Si-site Sb at the junction of amorphous Ni0.50Si0.50 with Si (sample no. 4, layer 1, site no. 1, local environment: 1 Ni, 3 Si) by HSE06+SOC → segregation energy ΔE_seg vs. bulk -1.16 eV, change in electron Schottky barrier height -0.303 eV
indium incorporated interstitially in an amorphous Ti0.50Si0.50 film contacting Si (site 1 of sample 3, with 4 titanium and 6 silicon neighbors) by r2SCAN (VASP, relaxed, spin orbit: False) → segregation energy ΔE_seg vs. bulk 0.255 eV, change in electron Schottky barrier height 0.018 eV, added volume ΔV from the dopant 11.9 Å^3
O/Os/Ir/Os(0001) at +3% strain by the mean of r2SCAN and BEEF-vdW → adsorption energy of atomic oxygen at 1/4 monolayer coverage -2.90 eV, O adsorption energy (θ = 1/4 → 1/2 ML) -2.35 eV, differential adsorption energy of oxygen on going from 1/2 to 1 monolayer -1.74 eV, adsorbate-induced work function change at 1/4 ML -0.01 eV, perpendicular O vibrational frequency at 1/4 ML 467 1/cm, energy change on swapping the surface and subsurface layers under oxygen 0.029 eV per atom
O-covered V(110) prepared by dosing 1000 L of O2 at 600 K by kinetic Monte Carlo on PET-MAD (a learned potential) → atomic oxygen coverage Θ 0.99 ML
Ru(20-21) GB with S_Ru at the compressed site by LDA (CP2K, unrelaxed, minimal basis) → GB resistance-area product (RA) 0.4383 fΩ m²
C atom jumping along Si(0)–Si(III)–O in Si(110)/SiO2 interface model A (entry 62, Si–Si = 2.34 Å, Si–O–Si = 150°) at strain ε = -3.5% by HSE06 (CP2K, on relaxed structures, mesh: 1) → reaction energy ΔE for the diffusion step 3.61 eV, hopping barrier 3.65 eV
P substituting for Si in atomic plane 3 of the interface between amorphous Ti0.50(Si,Ge)0.50 and Si0.5Ge0.5 (site 1, coordinated by 2 Ge and 2 Si, sample 1) by r2SCAN (VASP, relaxed) → segregation energy ΔE_seg vs. bulk -0.446 eV, change in electron Schottky barrier height -0.544 eV, added volume ΔV from the dopant -0.224 Å^3
HF attack on F2(H3SiO)Si–OSiH3 by B3LYP-D4 (Psi4) → activation energy 0.866 eV, energy of reaction (ΔrE) -0.045 eV
Sb for Ge in plane 2 (site 4, with 4 Ge as neighbours) at a contact of amorphous Ti0.50(Si,Ge)0.50 on Si0.5Ge0.5, sample 15 by DFT-r2SCAN → added volume ΔV from the dopant 6.50 Å^3, residual energy following removal of the dopant impurity 0.00062 eV, residual volume change after dopant removal (absolute value) 0.0025 Å^3
S-for-Si substitution in layer 1 of wide a-Ti0.50Si0.50/Si interface sample 1 (site 6, NN: 4 Ti + 3 Si) by r2SCAN (VASP, unrelaxed) → segregation energy ΔE_seg vs. bulk -0.809 eV, change in electron Schottky barrier height -0.0841 eV
Σ17(410) boundary in molybdenum (second structure) decorated with one carbon atom in each of cavities 1 and 2 and one oxygen atom substituted on the tightly packed site by DFT-r2SCAN → average segregation energy per defect -2.26 eV, grain boundary formation energy -0.32 J/m^2, GB expansion eGB 0.545 angstrom, GB resistance-area product (RA) 1.183 fΩ m²
Σ3 twist (110) grain boundary in Cu, second form, with S for its roomy atom by LDA (CP2K, unrelaxed, minimal basis) → GB resistance-area product (RA) 0.6163 fΩ m²
In substituting for Si in atomic plane 3 of the interface between amorphous Ti0.50(Si,Ge)0.50 and Si0.5Ge0.5 (site 1, coordinated by 2 Ge and 2 Si, sample 3) by a tunnelling model on r2SCAN (VASP, relaxed) → log₁₀ of contact resistivity ρc in Ω-cm² -9.08
Σ27(115) Co GB with Si_Co at the small-volume site by DFT-r2SCAN → average segregation energy per defect -0.273 eV, GB expansion eGB 0.736 angstrom
Ru grain boundary on (20-23) with interstitial hole 3 occupied by C by r2SCAN (VASP, on a learned potential's structure, mesh ang: 32) → average segregation energy per defect -0.686 eV
Si hopping along Si⁰-Si²⁺-O at a rough Si(001)/SiO2 interface (entry 27: Si-Si 2.45 Å, Si-O-Si 142°) at -1.0% strain by PET-MAD (a learned potential) → formation energy with respect to the atom in crystalline silicon 3.19 eV, reaction energy ΔE for the diffusion step -0.757 eV
Si(0)-Si(+3)-O diffusion step of As at the (111)-oriented Si/SiO2 interface (structural model A, entry no. 3, 2.34 Å Si-Si bond, 124° Si-O-Si angle) by PET-MAD (a learned potential) → reaction energy ΔE for the diffusion step 2.92 eV, hopping barrier 2.92 eV
Σ11(332) grain boundary in W with B at interstitial site 2 and O at interstitial site 3 by PET-MAD (a learned potential) → average segregation energy per defect -2.68 eV, grain boundary formation energy -1.30 J/m^2, GB expansion eGB 0.639 angstrom
a Σ3(112) grain boundary in Mo with O in hole 3 by DFT-r2SCAN → average segregation energy per defect -1.52 eV, grain boundary formation energy -1.32 J/m^2, GB expansion eGB 0.682 angstrom, GB resistance-area product (RA) 1.512 fΩ m²
a-Ti0.62(Si,Ge)0.38/Si0.5Ge0.5 junction with Si replaced by S at site 2 of the amorphous layer (neighbors: 8 Ti + 1 Si, sample 4) by PET-MAD (a learned potential, unrelaxed) → segregation energy ΔE_seg vs. bulk -2.10 eV
Sb diffusion along the Si³⁺-Si³⁺-O path at the Si(001)/SiO2 interface (model B, entry 2, Si-Si bond length 2.26 Å, Si-O-Si bond angle 125°) by DFT-HSE06 → formation energy with respect to the atom in crystalline silicon 4.02 eV, reaction energy ΔE for the diffusion step 0.747 eV, hopping barrier 1.02 eV
I migration along the NH–Si⁴⁺–O path (NH replacing O) in amorphous SiO2 (model A, around site 116, Si–O–Si angles of 154° and 141°) by PET-MAD (a learned potential) → formation energy with respect to the atom in crystalline silicon -0.455 eV, hopping barrier 2.23 eV
In for Si in plane 4 (site 1, with 4 Si as neighbours) at a contact of amorphous Pt0.50Si0.50 on Si, sample 1 by r2SCAN (VASP, relaxed, k points: 6, spin orbit: False) → segregation energy ΔE_seg vs. bulk -0.289 eV, change in electron Schottky barrier height -0.151 eV, added volume ΔV from the dopant 10.6 Å^3
P in a void of the film (site 2, with 1 Ti and 4 Si as neighbours) at a contact of amorphous Ti0.50Si0.50 on Si, sample 1 by PET-MAD (a learned potential, unrelaxed) → segregation energy ΔE_seg vs. bulk 2.31 eV
O/Tc(0001) (ε = +3.6%) by BEEF-vdW (Quantum ESPRESSO, free layers: 2, k points: 12, layers: 4) → adsorption energy of atomic oxygen at 1/4 monolayer coverage -3.71 eV, O adsorption energy (θ = 1/4 → 1/2 ML) -3.40 eV, adsorbate-induced work function change at 1/4 ML 0.24 eV, perpendicular O vibrational frequency at 1/4 ML 464 1/cm
Si(OH)(NH2) insertion into H3Ge-NH2 by CCSD(T) at the basis limit → binding energy (BE) of the intermediate complex 28.73 kJ/mol, energy barrier of the insertion reaction 25.24 kJ/mol, reaction energy ΔE -207.02 kJ/mol
Si-site Se at the junction of amorphous Ti0.50Si0.50 with Si (sample no. 23, layer 1, site no. 3, local environment: 3 Ti, 3 Si) by a tunnelling model on r2SCAN (VASP, relaxed) → log₁₀ of contact resistivity ρc in Ω-cm² -9.09
B for Si in plane 2 (site 2, with 1 Ti and 3 Si as neighbours) at a contact of amorphous Ti0.50Si0.50 on Si, sample 16 by PET-MAD (a learned potential, unrelaxed) → segregation energy ΔE_seg vs. bulk 0.0632 eV
Σ5(210) grain boundary in Cu, second form, with C in hole 1, in a 2-fold cell by DFT-r2SCAN → average segregation energy per defect -0.988 eV, grain boundary formation energy 0.83 J/m^2, GB expansion eGB 0.353 angstrom, GB resistance-area product (RA) 0.32 fΩ m²
As substituting for Si in plane 4 (site 1, 4 Si neighbors) at the a-Ti0.50Si0.50/Si interface, wide sample 1 by PET-MAD (a learned potential, unrelaxed) → segregation energy ΔE_seg vs. bulk -0.0707 eV
Ge hopping along Si¹⁺-O-C(for Si²⁺) at a Si(110)/SiO2 interface, model A (across 10: Si-O-Si 139°) at +4.2% strain by DFT-HSE06 → reaction energy ΔE for the diffusion step -1.21 eV, hopping barrier 1.81 eV
oxygen-decorated Σ11(113) boundary in copper (interstitial site no. 1, supercell of 2 base cells) by PET-MAD (a learned potential) → average segregation energy per defect -0.623 eV, grain boundary formation energy -0.124 J/m^2, GB expansion eGB 0.416 angstrom